DFT results

[transition-state theory on HSE06-D3(BJ)//r²SCAN+rVV10] otherwise H-passivated Si(110) surface, reaction Ge2H5* → GeH* + GeH4(g) (elimination from an adsorbed fragment; the group's GeH3 leaves with one of its own H atoms) at two bonded surface atoms (Si-Ge2H5 and Si-H), 1.25 nm² simulation cell (remark: not checked against measurements; the products lie above the transition state): log₁₀ of the first-order rate constant for barrier crossing at 400 °C, in s⁻¹ = 1.6, log₁₀ of the first-order rate constant for barrier crossing at 600 °C, in s⁻¹ = 4.3, log₁₀ of the first-order rate constant for barrier crossing at 800 °C, in s⁻¹ = 5.9, log₁₀ of the first-order rate constant for barrier crossing at 1000 °C, in s⁻¹ = 7.1
[transition-state theory on ωB97M-V//r²SCAN+rVV10 with a CCSD(T) cluster correction] α-cristobalite SiO2(101) slab with a surface concentration of 4.9 F atoms per nm², ligand transfer F* + Si(CH3)4 → CH3* + SiF(CH3)3, which hands CH3 to a top Si atom (originally bonded to 3 O and 1 F), in-plane supercell area: 1.63 nm2 (remark: r2SCAN+rVV10 missed its lab check on barriers): base-10 logarithm of the forward rate constant in s⁻¹ at 150 °C, with the adsorbed state as the initial state = -20.7, base-10 logarithm of the forward rate constant in s⁻¹ at 250 °C, with the adsorbed state as the initial state = -14.5, base-10 logarithm of the forward rate constant in s⁻¹ at 350 °C, with the adsorbed state as the initial state = -10.3
[transition-state theory on RPBE//r²SCAN+rVV10] (100) surface of Si0.5Ge0.5 in the 2×1 reconstruction with one H at each end of every dimer, etch step (*GeH)(*Si)2SiF + HF(g) + H2O(g) → (*GeH)(*Si)SiF2 + *SiH + H2O(g) (HF breaking the Si-Si back bond, with H2O as the proton's relay), Si site with initial bond lengths Si–F 1.62 Å, Si–Si 2.35 and 2.36 Å, Si–Ge 2.46 Å, cleavage of the 2.36 Å bond, 1.22 nm² surface cell (remark: r2SCAN+rVV10 missed its lab check on barriers; one random arrangement of the alloy): log10 of the forward rate constant (s⁻¹) at 25 °C, starting from the adsorbed reactant = -13.6, log10 of the forward rate constant (s⁻¹) at 250 °C, starting from the adsorbed reactant = -3.1